DFT results

harmonic transition-state theory on rev-vdW-DF2 predicts that the reaction Ir(cod)* + O* → Ir* + cyclo[CH(O)CH2CH2CHCHCH2CH2CH]* on Ir(211) (cod: 1,5-cyclooctadiene) (remark: this method missed its lab check on barriers; a much lower path may exist; only an estimate, as no saddle converged; further bonds break past the saddle) has a log10 of the site-normalized forward rate constant in s⁻¹ at unit coverages, 200 °C of -23.8, a log10 of the site-normalized forward rate constant in s⁻¹ at unit coverages, 300 °C of -17.3, a log10 of the site-normalized forward rate constant in s⁻¹ at unit coverages, 400 °C of -12.8 and a log10 kb (s⁻¹ per site, unit coverages) at 300 °C of -6.8. harmonic transition-state theory on RPBE//rev-vdW-DF2 gives the MoO2Br2 + B → MoO2Br + BBr reaction with all species adsorbed on Mo(321) (remark: the saddle has no imaginary mode on a rigid slab; close to its periodic image, so may depend on the cell's size; the barrier may be too low, as DFT didn't follow the whole path) a log10 of the site-normalized forward rate constant in s⁻¹ at unit coverages, 200 °C of -2.4, a log10 of the site-normalized forward rate constant in s⁻¹ at unit coverages, 300 °C of 0.2, a log10 of the site-normalized forward rate constant in s⁻¹ at unit coverages, 400 °C of 2.0 and a log10 kb (s⁻¹ per site, unit coverages) at 300 °C of 3.2. harmonic transition-state theory on rev-vdW-DF2 gives the dissociation of adsorbed CH3CHO into adsorbed CH3CO and H on Rh(111) (remark: this method missed its lab check on barriers; the saddle is mainly another motion than the bond's breaking) a log10(k1/s⁻¹), forward step, T = 200 °C of 11.5, a log10(k1/s⁻¹), forward step, T = 300 °C of 11.9, a log10(k1/s⁻¹), forward step, T = 400 °C of 12.2, a log10 kb (s⁻¹ per site, unit coverages) at 300 °C of 4.4 and a log10 of the reactive sticking probability at 300 °C of 0.0. harmonic transition-state theory on r2SCAN+rVV10//rev-vdW-DF2 gives scission of surface-bound Ru(C2H5)(CO) into surface-bound Ru(CO) and C2H5 on Ru(0001) (remark: the same calculation in rev-vdW-DF2 missed its lab check on barriers) a log10(k1/s⁻¹), forward step, T = 200 °C of 7.0, a log10(k1/s⁻¹), forward step, T = 300 °C of 8.0, a log10(k1/s⁻¹), forward step, T = 400 °C of 8.8 and a log10 kb (s⁻¹ per site, unit coverages) at 300 °C of 9.9. harmonic transition-state theory on optB88-vdW//rev-vdW-DF2 predicts that the elementary step CH2N* → CH2* + N* over the silicon-terminated (021) facet of C49-phase TiSi2 (axis convention a < c < b) (remark: the same calculation in rev-vdW-DF2 missed its lab check on barriers) has a log10(k1/s⁻¹), forward step, T = 200 °C of 4.9, a log10(k1/s⁻¹), forward step, T = 300 °C of 6.4, a log10(k1/s⁻¹), forward step, T = 400 °C of 7.4 and a log10 kb (s⁻¹ per site, unit coverages) at 300 °C of -0.2. harmonic transition-state theory on rev-vdW-DF2 gives the reaction SiH* → H* + Si* on Mo/Si-terminated tetragonal MoSi2(110) (remark: this method missed its lab check on barriers) a log10(k1/s⁻¹), forward step, T = 200 °C of 11.4, a log10(k1/s⁻¹), forward step, T = 300 °C of 11.7, a log10(k1/s⁻¹), forward step, T = 400 °C of 11.9 and a log10 kb (s⁻¹ per site, unit coverages) at 300 °C of 10.9. harmonic transition-state theory on r2SCAN+rVV10//rev-vdW-DF2 predicts that the reaction CH3NHCH* → CH3NHC* + H* on Si-terminated CoSi2(111) (remark: the same calculation in rev-vdW-DF2 missed its lab check on barriers) has a log10(k1/s⁻¹), forward step, T = 200 °C of 6.3, a log10(k1/s⁻¹), forward step, T = 300 °C of 7.7, a log10(k1/s⁻¹), forward step, T = 400 °C of 8.7 and a log10 kb (s⁻¹ per site, unit coverages) at 300 °C of 5.2. harmonic transition-state theory on RPBE//rev-vdW-DF2 gives the reaction Ti(Cp)* → Ti(cyclo[CCHCHCHCH])* + H* on Al-terminated Al3Ti(110) a log10(k1/s⁻¹), forward step, T = 200 °C of -6.2, a log10(k1/s⁻¹), forward step, T = 300 °C of -3.0, a log10(k1/s⁻¹), forward step, T = 400 °C of -0.7 and a log10 kb (s⁻¹ per site, unit coverages) at 300 °C of 4.8. harmonic transition-state theory on optB88-vdW//rev-vdW-DF2 gives SiH3CH3* → CH3* + SiH3* on Si-terminated NbSi2(10-12) (remark: the same calculation in rev-vdW-DF2 missed its lab check on barriers) a log10(k1/s⁻¹), forward step, T = 200 °C of -0.8, a log10(k1/s⁻¹), forward step, T = 300 °C of 1.5, a log10(k1/s⁻¹), forward step, T = 400 °C of 3.2, a log10 kb (s⁻¹ per site, unit coverages) at 300 °C of -2.2 and a log10 of the reactive sticking probability at 300 °C of -9.1. harmonic transition-state theory on optB88-vdW//rev-vdW-DF2 gives Cl atom transfer from adsorbed SiCl3F to the Si-terminated Mo5Si3(110) surface, leaving SiCl2F* (remark: the same calculation in rev-vdW-DF2 missed its lab check on barriers) a log10(k1/s⁻¹), forward step, T = 200 °C of 5.5, a log10(k1/s⁻¹), forward step, T = 300 °C of 6.7, a log10(k1/s⁻¹), forward step, T = 400 °C of 7.5, a log10 kb (s⁻¹ per site, unit coverages) at 300 °C of -5.3 and a log10 of the reactive sticking probability at 300 °C of -5.5. harmonic transition-state theory on optB88-vdW//rev-vdW-DF2 gives the reaction Ti(CH3CH(CH3)O)2(NH2)* + H* → Ti(CH3CH(CH3)O)(NH2)* + CH3CH(CH3)OH* on N/Ti-terminated TiN(100) (remark: the same calculation in rev-vdW-DF2 missed its lab check on barriers; the saddle is only one stage's, and another may be higher; DFT didn't follow the whole path) a log10 of the site-normalized forward rate constant in s⁻¹ at unit coverages, 200 °C of -4.8, a log10 of the site-normalized forward rate constant in s⁻¹ at unit coverages, 300 °C of -1.6, a log10 of the site-normalized forward rate constant in s⁻¹ at unit coverages, 400 °C of 0.6 and a log10 kb (s⁻¹ per site, unit coverages) at 300 °C of 10.1. harmonic transition-state theory on rev-vdW-DF2 predicts that NH3* + F* -> NH2* + HF* on Co/Si-terminated CoSi (100) (remark: this method missed its lab check on barriers) has a log10 of the site-normalized forward rate constant in s⁻¹ at unit coverages, 200 °C of -0.5, a log10 of the site-normalized forward rate constant in s⁻¹ at unit coverages, 300 °C of 1.8, a log10 of the site-normalized forward rate constant in s⁻¹ at unit coverages, 400 °C of 3.5 and a log10 kb (s⁻¹ per site, unit coverages) at 300 °C of 10.8. harmonic transition-state theory on r2SCAN+rVV10//rev-vdW-DF2 gives the elementary step SiIOH* → OH* + SiI* on the Ru/Si-terminated (110) surface of RuSi in the CsCl structure type (remark: the same calculation in rev-vdW-DF2 missed its lab check on barriers; the saddle has no imaginary mode on a rigid slab) a log10(k1/s⁻¹), forward step, T = 200 °C of 1.7, a log10(k1/s⁻¹), forward step, T = 300 °C of 3.5, a log10(k1/s⁻¹), forward step, T = 400 °C of 4.7 and a log10 kb (s⁻¹ per site, unit coverages) at 300 °C of 10.3. harmonic transition-state theory on RPBE//rev-vdW-DF2 gives the reaction CCCHO* → CCCO* + H* on Cu(111) a log10(k1/s⁻¹), forward step, T = 200 °C of 3.9, a log10(k1/s⁻¹), forward step, T = 300 °C of 5.6, a log10(k1/s⁻¹), forward step, T = 400 °C of 6.7 and a log10 kb (s⁻¹ per site, unit coverages) at 300 °C of 3.7. harmonic transition-state theory on rev-vdW-DF2 gives the reaction Al(Me-amd)Cl* → Al(Me-amd)* + Cl* on Al-terminated θ-CuAl2(001) (Me-amd: N,N'-dimethylacetamidinate) (remark: this method missed its lab check on barriers) a log10(k1/s⁻¹), forward step, T = 200 °C of 5.2, a log10(k1/s⁻¹), forward step, T = 300 °C of 6.6, a log10(k1/s⁻¹), forward step, T = 400 °C of 7.5 and a log10 kb (s⁻¹ per site, unit coverages) at 300 °C of 9.5. harmonic transition-state theory on optB88-vdW//rev-vdW-DF2 predicts that SiFN(CH3)2* → N(CH3)2* + SiF* over Ni-terminated δ-Ni2Si (100) (b < a < c) (remark: the same calculation in rev-vdW-DF2 missed its lab check on barriers) has a log10(k1/s⁻¹), forward step, T = 200 °C of 1.8, a log10(k1/s⁻¹), forward step, T = 300 °C of 3.8, a log10(k1/s⁻¹), forward step, T = 400 °C of 5.2 and a log10 kb (s⁻¹ per site, unit coverages) at 300 °C of 7.4. harmonic transition-state theory on RPBE//rev-vdW-DF2 gives the reaction HCO* → CH* + O* on Al/Co-terminated CoAl(110) a log10(k1/s⁻¹), forward step, T = 200 °C of 7.6, a log10(k1/s⁻¹), forward step, T = 300 °C of 8.5, a log10(k1/s⁻¹), forward step, T = 400 °C of 9.2 and a log10 kb (s⁻¹ per site, unit coverages) at 300 °C of 2.3. harmonic transition-state theory on RPBE//rev-vdW-DF2 predicts that H atom transfer from adsorbed CH2NH to the Al-terminated RuAl(100) surface, leaving CHNH* has a log10(k1/s⁻¹), forward step, T = 200 °C of 8.0, a log10(k1/s⁻¹), forward step, T = 300 °C of 8.9, a log10(k1/s⁻¹), forward step, T = 400 °C of 9.6, a log10 kb (s⁻¹ per site, unit coverages) at 300 °C of 9.2 and a log10 of the reactive sticking probability at 300 °C of 0.0.